Calculated properties

Within r2SCAN+rVV10, a loss peak (mostly the symmetric N-H stretch of hydrogen-bonded NH2 bonded to Si) in the infrared difference spectrum (after less before, reacting groups only, field normal to the surface, 20 cm-1 line width) of the step N-H* + SiMe3(NMe2) → N-SiMe3* + HNMe2 on (10-10) surface of β-Si3N4 bearing 4.5 NH2 and 4.5 NH per square nanometer (cell area 1.3 nm²) (remark: not checked against measurements; the product may have lower forms) is found to have an infrared intensity lost (per cell, as that of one line of the same height) of 2.4 km/mol.
Within r2SCAN, substitutional Cu on the Si site at the CSL interface of B20-type CoSi(001) against O-terminated α-quartz SiO2(0001) (area per solute 1.54 nm², supercell with 8:7 surface cells, rotation angle 0°, in-plane strains in SiO2 of 2.9% and 1.8%) (remark: not checked against measurements; an idealized interface, with no sites tried inside the SiO2; the partner has distorted; r2SCAN probably overstates its magnetism; the host has moments that may be an artifact; the interface was relaxed in a higher electronic state; the conductor would break within itself first; the fracture surfaces are metastable; the bare oxygen-rich face may have a lower form) is found to have a free-surface segregation energy from a substitutional site in bulk CoSi (negative if bound) (solute on the CoSi fracture surface) of -1.41 eV.
A Ga atom (bonded to 4 O at 1.83 to 1.89 Å) in amorphous Ga-Zn mixed oxide with a molar Ga-to-Zn ratio of 5:1 (pristine, quenched model 8) was studied in HSE06 on r2SCAN geometries (remark: such values missed their lab check; a learned potential made the glass), where its quadrupole coupling C_Q of ⁷¹Ga equals -8.1 MHz.
Ga on Hf's site next to Ta on Hf's site in HfZrO4 (space group Pc) (polar orthorhombic phase, Hf and Zr in alternate (001) planes, charge -1, spin 1/2, about C1 symmetry, nucleus: Ga with 6 O at 1.94 to 2.24 Å, part of the defect, 3.69 Å from the atom with the most spin) was studied in HSE06, where its quadrupole coupling eQVzz/h of ⁶⁹Ga equals 8.83 MHz, its field-gradient asymmetry η equals 0.76 and its net spin on the atom (in its Voronoi cell) equals 0.000 electrons.
Within r2SCAN+rVV10, a C atom (in C2H5; bonded to 3 H and C; one of 2 alike) of reacted GaEt3 (split into C2H5Ga (on Pd) and 2 × C2H5 (on Pd)) on bare Pd(111) (coverage 0.95 per nm²) (remark: other products may be lower) is found to have a shortest bond length C-H of 1.09 Å, a longest bond length C-H of 1.10 Å, a bond length C-C of 1.51 Å and a height above the adsorbate-free surface's top heavy atom of 2.9 Å.
Within DD-PBE0 on HSE06 geometries, nitrogen replacing oxygen complexed with calcium replacing zirconium in monoclinic zirconium(IV) oxide (space group P21/c, monoclinic) (charge +2, spin 1/2, on the O site with 3 Zr at a mean 2.09 Å, about C1 symmetry, nucleus: Zr with 7 O at 2.04 to 2.32 Å, 3.12 Å from the atom with the most spin) is found to have a quadrupole coupling eQVzz/h of ⁹¹Zr of -37.3 MHz and a net spin on the atom (in its Voronoi cell) of 0.010 electrons.
P migration by the interstitial mechanism in TiAlN2 (space group I41/amd) (at rest P takes a site of N and pushes that atom out, at the highest saddle for diffusion in three dimensions, P next to 2 N and 1 Al and 1 Ti, host Al displaced off the lattice sites) was studied in r2SCAN, where its Bader charge of P equals 0.19 e and its Bader volume of P equals 10.7 Å³.
A Zn atom (bonded to 5 O; 3.27 Å from the defect) at interstitial H (charge +1; as a hydroxyl; nearest metals Ga at 2.4 Å, Zn at 2.6 Å, Zn at 2.6 Å, Ga at 2.8 Å and Zn at 3.1 Å) in amorphous In-Ga-Zn-O (In:Ga:Zn = 1:3:6) was studied in r2SCAN (remark: not checked against measurements; a learned potential made the glass; without the cell's charged background, about 0.2 eV higher per unit of positive charge; with the core hole its sign may differ), where its initial-state Zn 1s binding-energy shift (relative to its element's mean in the defect-free film) equals 0.15 eV and its initial-state Zn 1s binding-energy shift (relative to the same atom without the defect) equals -0.02 eV.
SiC (polytype 3C, space group F-43m, dopant O, Si-site dopant occupancy 3.12%, concentration 1.5×10²¹ cm⁻³) (ordered neutral dopants, lattice constants fixed at pristine r2SCAN values, dopant site symmetry mm2, SOC neglected) was studied in HSE06 on r2SCAN geometries (remark: not checked against measurements), where its shift on doping of the lowest level into which the valence band edge splits (majority spin) equals -0.128 eV, its spectral weight of the lowest level into which the valence band edge splits (majority spin) equals 31 %, its shift on doping of the second-lowest level into which the valence band edge splits (majority spin) equals 0.015 eV and its spectral weight of the second-lowest level into which the valence band edge splits (majority spin) equals 57 %.
Within ωB97X-D3(BJ), the gas-phase abstraction MoH2Cp2 + F → MoHCp2 + HF is found to have a Hirshfeld charge on the Mo in the first product of 0.36 e, a F-H distance (new bond in the second product) of 0.93 Å, a F-H Mayer bond order (new bond in the second product) of 0.97 and a Hirshfeld charge on the F in the second product of -0.22 e.
N_O near the SiO2/Al0.25Ga0.75N polar-face interfaces (5.6 Å into the amorphous SiO2 from interface 1, the metal face, (0001), of Al0.25Ga0.75N against SiO2, at a site bonded to 2 Si, Fermi level at the VBM of Al0.25Ga0.75N, against N2 molecules and O2 molecules) was studied in HSE06 (remark: one site in one model; not checked against measurements), where its formation energy (charge +1) equals 4.63 eV, its formation energy (charge 0) equals 5.06 eV and its formation energy (charge -1) equals 7.60 eV.
Within HSE06, a near-interface B–H complex (B on the Si site) in Si4O5N2/Si(001) (1.1 Å deep in Si, measured from interface 1) (remark: one site in one model; this method missed its lab check) is found to have an isotropic Si-29 hyperfine coupling of the atom with the most spin (charge state +1) of -287.1 MHz.
a single Co adatom on Cu(110) under 1.5% of biaxial tension was studied in PBEsol (remark: not checked against measurements; the adatom is metastable, as it's lower once it enters or rearranges the surface), where its hopping diffusion barrier in the easiest direction equals 0.344 eV, its hopping diffusion barrier in the second easiest direction equals 1.660 eV and its barrier for exchange with a surface atom equals 0.389 eV.
The reaction CH3(g) + H* → CH4(g) (abstraction by a radical) at a surface Ge atom on Ge(110)-H surface (1.36 nm² surface cell) was studied in r2SCAN+rVV10 (remark: this method missed its lab check on barriers; no saddle was found), where its activation barrier (from the start of the path) equals 0.00 eV and its overall barrier (largest rise from any state to a later one, desorption included) equals 0.08 eV.
Within RPBE//r2SCAN+rVV10, the reaction O-H* + O-SiH3* → (O)2SiH2* + H2 (later ligand exchange; following O-H* + SiH3(NiPr2) → O-SiH3* + HNiPr2; the grafted Si is bonded to one O of the surface) on low-cristobalite SiO2(101) carrying 4.9 single (Q³) SiOH groups per 100 Å² (1.63 nm² supercell) (remark: not checked against measurements) is found to have a reaction energy (to the separated products) of -0.62 eV, a reaction energy (to the adsorbed products, before desorption) of -0.55 eV and a desorption energy of the gaseous product of -0.06 eV.
Within TASK on r2SCAN geometries, antimony-doped rutile GeO2 (P42/mnm), 2.08% Ge-site substitution, 7.5×10²⁰ cm⁻³ (periodically doped with neutral impurities, r2SCAN cell parameters from before doping, excluding SOC) (remark: not checked against measurements) is found to have a shift of the valence band edge on doping (aligned at the host's cores) of -0.035 eV, a spectral weight kept by the valence band edge of 99 %, a share of the valence band edge on Sb of 0.0 %, a shift of the conduction band edge on doping (aligned at the host's cores) of -0.093 eV, a spectral weight kept by the conduction band edge of 98 % and a share of the conduction band edge on Sb of 4.0 %.